DFT results

PBEsol predicts that a Co-for-Al substitution (CoAl) in AlTi2N in P63/mmc, no. 194 (substitution level 1/8) has a N(E) within ~0.4 eV of EF of 0.487 states/eV per atom. PBEsol+SOC gives a neutral Cr vacancy (VCr) in Pd5CrP in P4/mmm, no. 123 (28 atoms per supercell) a N(E) within ~0.4 eV of EF of 0.661 states/eV per atom, a net spin magnetic moment per cell of 8.896 μ_B, a maximum local spin moment of 2.975 μ_B and a largest magnitude of the atomic orbital moment μL of 0.038 μ_B. optB88-vdW gives a neutral Li vacancy (VLi) in PtBa2LiO6 in Fm-3m, no. 225 (40 atoms per supercell) a N(E) within ~0.4 eV of EF of 0.757 states/eV per atom. AM05 predicts that Pd3Co4 in P3m1, no. 156 has a N(E) within ~0.4 eV of EF of 1.103 states/eV per atom, a spin polarization around the Fermi energy of -66.42 % and a maximum local spin moment of 1.960 μ_B. r2SCAN gives Ga substituting for Si (next to 4 C) in Sn2Si3C2Ge3 in I-4m2 (1 in 15) a N(E) within ~0.4 eV of EF of 0.088 states/eV per atom. r2SCAN predicts that Ir6Ti6Zr5Y in P-1, no. 2 (far configuration) has a N(E) within ~0.4 eV of EF of 0.735 states/eV per atom. r2SCAN predicts that IrRb2ClBr5 in I4mm, no. 107 has a N(E) within ~0.4 eV of EF of 0.548 states/eV per atom, a spin polarization around the Fermi energy of -53.73 % and a maximum local spin moment of 0.601 μ_B. SCAN+rVV10 gives a neutral C vacancy (VC) (site 3 of 3) in Sn3Si4C3 in P1, no. 1 (30 atoms per supercell) a N(E) within ~0.4 eV of EF of 0.191 states/eV per atom. LDA gives an Ag-for-Mg substitution (AgMg) in Ga2Cu3Mg in P63/mmc, no. 194 (substitution level 1/6) a N(E) within ~0.4 eV of EF of 0.265 states/eV per atom. WC gives a neutral O interstitial in Sc2MnPd9 in P4/mmm (24-atom cell) a N(E) within ~0.4 eV of EF of 0.658 states/eV per atom, a spin polarization around the Fermi energy of 3.37 %, a net spin magnetic moment per cell of 8.631 μ_B and a maximum local spin moment of 4.098 μ_B. r²SCAN+SOC gives a neutral C interstitial in BaSn2Ge2 in I4/mmm (25-atom cell) (remark: doubtful) a N(E) within ~0.4 eV of EF of 0.358 states/eV per atom. rev-vdW-DF2 predicts that a Cd-for-In substitution (CdIn) (6-fold site) in In3S4 in I41/amd, no. 141 (substitution level 1/12) has a N(E) within ~0.4 eV of EF of 0.274 states/eV per atom. LDA predicts that Co3Ru3W2 in P-6m2, no. 187 has a N(E) within ~0.4 eV of EF of 0.967 states/eV per atom. BEEF-vdW predicts that RhAg2Ir4 in Cmcm, no. 63 has a N(E) within ~0.4 eV of EF of 1.078 states/eV per atom. v2-sregTM predicts that a neutral Mo vacancy (VMo) (3-fold site) in Mo2NbTaC3 in R3m, no. 160 (28 atoms per supercell) has a N(E) within ~0.4 eV of EF of 0.391 states/eV per atom. r2SCAN gives W3MoSi4Ge4 in Immm, no. 71 a N(E) within ~0.4 eV of EF of 0.153 states/eV per atom and a MoSiGe–WSiGe mixing energy (Cmmm endmembers as reference) of 0.132 meV per atom. PBEsol gives a vanadium-for-Ta substitution in WTaGe in P31m, no. 157 (substitution level 1/9) a N(E) within ~0.4 eV of EF of 0.435 states/eV per atom. r2SCAN gives Ga substituting for Al in SrNiAl2 in R-3m (1 in 16) a N(E) within ~0.4 eV of EF of 0.637 states/eV per atom. EV93 gives SrScPt2In in I-4m2 a N(E) within ~0.4 eV of EF of 0.648 states/eV per atom. r2SCAN gives a neutral Zn vacancy (VZn) (site 3 of 3) in Zn3Au4Sc in P4/mmm, no. 123 (32 atoms per supercell) a N(E) within ~0.4 eV of EF of 0.358 states/eV per atom. BEEF-vdW gives TiNb5Co6 in Immm a N(E) within ~0.4 eV of EF of 0.970 states/eV per atom. PBEsol gives a Hf-for-Sc substitution (HfSc) (15-fold site) in Ni12Sc2P7 in P-6, no. 174 (substitution level 1/4) a N(E) within ~0.4 eV of EF of 0.518 states/eV per atom. LDA gives an O-for-N substitution (ON) in Ti4PbZnN2 in P-6m2, no. 187 (dopant: O, 12.5%) a N(E) within ~0.4 eV of EF of 0.567 states/eV per atom. PBEsol gives Al6Cu4CaSr in P6/mmm, no. 191 (remark: doubtful) a N(E) within ~0.4 eV of EF of 0.320 states/eV per atom.